First-principles data

Calculations on bis(tert-butylimido)bis(dimethylamido)molybdenum adsorbed on (3 NH₂ + 1 NH₃) per 4 top Al atoms on AlN(0001) (cell footprint 1.00 nm², gas pressure set to 10 Pa) with transition-state theory on r2SCAN+rVV10 (remark: not checked against measurements; crowded by its periodic images; the polar slab has an unscreened field) yield a log10 of the equilibrium site occupancy (fraction of sites) by the intact molecule at 250 °C, neglecting reactions of -6.4. With ωB97M-V//ωB97X-D3(BJ), we obtain for gaseous MoOF (name: fluorooxomolybdenum) (remark: not checked against measurements) an ionisation energy (vertical) of 8.54 eV, an adiabatic IP of 8.39 eV, a vertical electron affinity of 1.33 eV, an EA_ad of 1.38 eV and a VDE of the anion of 1.42 eV. Calculations on carbon-doped GaAs (F-43m) with a dopant concentration of 8.1×10²⁰ atoms/cm³ (3.7% of the arsenic replaced) (neutral dopants on a regular lattice, r2SCAN cell of the dopant-free crystal, SOC off) with HSE06 on r2SCAN geometries (remark: this method missed its lab check) yield an energy upshift ΔE of the fundamental absorption edge of 0.221 eV, an optical (conductivity) effective mass of holes of 0.414 mₑ and an unscreened plasma frequency of 1.65 eV. Calculations on Ta(NH)Br adsorbed on N-terminated ε-TaN(10-11) with optB88-vdW//rev-vdW-DF2 (remark: the same calculation in rev-vdW-DF2 missed its lab check) yield a formation energy referenced to solid Ta and gas-phase HBr, NH₃ and H₂ of -3.58 eV. With rev-vdW-DF2, we obtain for the dissociation of adsorbed SiClOH into adsorbed SiOH and adsorbed Cl on the Ru/Si-terminated (110) surface of CsCl-type RuSi (remark: this method missed its lab check) an ETS − EIS, with the adsorbed reactant as initial state of 0.56 eV. With HSE06 on r2SCAN geometries, we obtain for an In atom (bonded to 5 O; 3.27 Å from the defect) at interstitial H (charge -1; as a hydroxyl; nearest metals Zn at 2.2 Å, Zn at 2.4 Å, Zn at 2.4 Å, In at 2.6 Å and Zn at 2.7 Å) in amorphous In-Zn oxide (In:Zn = 1:3) (remark: such values missed their lab check, which had only other elements; a learned potential made the glass; it may ionize in a larger cell; metals trap two of the electrons, and in HSE06 such forms are almost never as stable as charge +1; includes a lasting rearrangement of the glass) an indium-115 quadrupolar coupling C_Q of 202 MHz. Calculations on the gas-phase reaction Ti(OtBu)4 + H2O → Ti(OH)(OtBu)3 + tBuOH with ωB97M-V//PBE0-D3(BJ) (remark: not checked against measurements) yield a reaction enthalpy at 298 K of 18.0 kJ/mol, a reaction Gibbs energy, ΔrG, at T = 298 K and p = 1 bar of 6 kJ/mol, a reaction Gibbs energy, ΔrG, at T = 500 K and p = 1 bar of -5 kJ/mol and a reaction Gibbs energy, ΔrG, at T = 700 K and p = 1 bar of -16 kJ/mol. Calculations on polar orthorhombic (Pca21) Hf0.5Zr0.5O2 with Ge on 6.25% of the cation sites ((111) film at -1% biaxial strain, one quasi-random Hf15Zr15Ge2O64 cell, uniform polarization reversal with oxygen crossing the cation planes, through Pbcm) with r2SCAN+rVV10 yield an average relative displacement of anions and cations on polarization reversal of 0.767 Å and a path-averaged dynamical charge of the anion of -2.04 e. With HSE06-D3//r2SCAN+rVV10, we obtain for Hf(MeCp)2Me(OMe) adsorbed on β-Si3N4(0001) with 6.0 F and 6.0 NH per nm² (molecularly adsorbed at 0.67 per nm²) (remark: not checked against measurements) an E_slab+ads − E_slab − E_ads,free of -0.82 eV. With DFT-r2SCAN, we obtain for a Sb substitutional on Ta (SbTa) in ferroelectric lithium metatantalate [R3c, no. 161] a N_unpaired (q = +1) of 1, a N_unpaired (q = 0) of 0.0 and a N_unpaired (q = -2) of 0.0. Calculations on the Σ3 (112)[11̄0] symmetric tilt CSL boundary in CsCl-type NiAl with Al substituted by S (substitutional at the most open Al site, one solute per 0.80 nm²) with DFT-r2SCAN (remark: not checked against measurements) yield a ΔE_seg from a substitutional site in bulk NiAl (negative = attractive) of -0.38 eV. Calculations on the gas-phase ion-pair formation e⁻ + SnMe(OMe)2 → Sn(OMe)2⁺ (rearranged) + CH3⁻ + e⁻ with ωB97M-V//ωB97X-D3(BJ) (remark: not checked against measurements) yield a thermodynamic energy threshold E_thr at 0 K of 9.08 eV. With ωB97M(2)//PBE0-D3(BJ), we obtain for the gas-phase reaction CH3C(CH3)2CH3 → CH3C(CH3)CH3 + CH3 a reaction enthalpy at 298 K of 372.4 kJ/mol. Calculations on Mo at an interstitial site (Moᵢ) in diamond cubic elemental silicon [Fd3̄m, no. 227] (neutral, defect concentration 1 × 10²⁰ cm⁻³) with PBEsol (partly with r2SCAN force constants) + T-matrix and Boltzmann transport (remark: the same calculation in r2SCAN missed its lab check; from a small supercell, whose images affect the defect strongly) yield a κL reduction at 300 K of 55 % and an additional thermal resistivity at 300 K of 9.3 m K/kW. With r2SCAN-D4//ωB97X-D3(BJ), we obtain for the gas-phase ion-pair formation e⁻ + BaS → Ba⁺ + S⁻ + e⁻ (remark: not checked against measurements) a thermodynamic energy threshold E_thr at 0 K of 7.78 eV. With PBEsol on HSE06 geometries, we obtain for a N substitutional on O adjacent to a N substitutional on O (NO–NO) in B4 zinc monoxide (charge -1, spin 1/2, about Cs symmetry, nucleus: N with 4 Zn at 1.93 to 1.96 Å, part of the defect and with the most spin, mean of 2 alike) an isotropic ¹⁴N hfcc of 13.8 MHz, an axial part b of the ¹⁴N hyperfine interaction (A∥ = a_iso + 2b) of 15.2 MHz, a ¹⁴N nuclear quadrupole coupling constant of 2.40 MHz and a Voronoi spin population of the atom of 0.318 electrons. With scalar-relativistic r2SCAN, we obtain for an isolated system of one neutral gallium atom and one neutral barium atom (lowest state identified, negative values mean the barium end is negative) an electric dipole moment μ(r = 1.3 Å) of 5.90 D, an electric dipole moment μ(r = 1.4 Å) of 6.20 D, an electric dipole moment μ(r = 1.5 Å) of 6.42 D, an electric dipole moment μ(r = 1.6 Å) of 6.57 D, an electric dipole moment μ(r = 1.8 Å) of 6.78 D and an electric dipole moment μ(r = 2 Å) of 7.02 D. Calculations on the aqueous [IrCl(H₂O)₅]²⁺ ion (S = 0 state in an octahedral environment) with B3LYP-D4/C-PCM with no outer waters (remark: a structure keeps a stray imaginary mode) yield a highest harmonic frequency of 3765 1/cm. Calculations on Ba-substituted perovskite SrTiO₃ (3 Ba on Sr sites per 4 formula units) (lowest arrangement found, (110) film clamped to the lattice of SrRuO3, space group Pmm2, pseudocubic axes a ≤ b, single domain at 0 K and fixed strain) with r2SCAN+rVV10 with PBEsol's Born charges and ε∞ (remark: this method missed its lab check; for one orientation of the dopants; the cell is polar, so this may be a frozen ferroelectric's response; omits the quantum motion that keeps real SrTiO3 non-polar) yield an out-of-plane dielectric constant between fields of ±1 MV/cm of 47.7, an out-of-plane ΔP at 1 MV/cm (stiffer polarity) of 3.61 μC cm⁻² and a stored energy density at an out-of-plane field of 1 MV/cm in the stiffer direction of 1.72 J/cm³. With r2SCAN with HSE06 band edges, we obtain for Ba on Ta's site in B-Ta2O5 [C2/c] (in the growth that favours it most, with chemical potentials relative to the elements of -6.8 eV for Ba and -8.07 eV for Ta) (remark: not converged with the cell's size; not checked against measurements) a defect formation energy of the 0 charge state for EF at the valence band edge of 6.15 eV, a defect formation energy of the -2 charge state for EF at the valence band edge of 10.93 eV and a defect formation energy of the -3 charge state for EF at the valence band edge of 12.44 eV. With r2SCAN ΔSCF, we obtain for O at an interstitial site adjacent to a B substitutional on Si (Oᵢ–B(Si)) in zincblende SiGe (an ordered alloy, charge -1, atom: O with 1 Si at 1.60 Å and 1 Ge at 1.81 Å, part of the defect) (remark: such values missed their lab check; one k-point can split like atoms by about 0.3 eV) an O 1s core-level shift with respect to the oxygen interstitial in the 0 charge state of -0.37 eV, an O 1s initial-state CLS vs. O_i (q = 0) of -0.38 eV and a final-state component of the O 1s CLS (vs. O_i with q = 0) of 0.01 eV. With ωB97M-V/C-PCM//B3LYP-D4, we obtain for the aqueous cleavage of the Si-N bond of Si(OH)3-NHSiH3 (a cluster model of silicon nitride) by HO2⁻ (keeping its O-O bond) (explicit solvation by 3 further H2O, 1 mol dm⁻³ etchant, by an associative mechanism) (remark: this method missed its lab check; in ωB97M-V/SMD it lies below a neighboring minimum, so is no barrier from that side) a ΔG(TS4) vs. separated reactants (Si–N cleavage, 25 °C) of 12.1 kJ/mol. With ωB97X-D3(BJ), we obtain for gaseous GeHF3⁻ (doublet, anion of: trifluorogermane) a lowest Hirshfeld spin population on a single F atom of 0.03 and a highest Hirshfeld atomic spin density on any F atom of 0.12. With HSE06 (partly with r2SCAN force constants) + T-matrix and Boltzmann transport, we obtain for a vacancy on P's site in zinc-blende BP [F-43m] (charge +1, no free-carrier scattering, 1e20 defects/cm³, 300 K, relaxation-time approximation) (remark: the same calculation in r2SCAN missed its lab check on dopants that give free carriers; from a small supercell, whose images affect the defect strongly; a lower structure may have been missed; this charge state may not be the stable one) a 50% accumulation frequency of the lattice thermal conductivity of 2.7 THz and a Λph at 50% cumulative κph of 840 nm.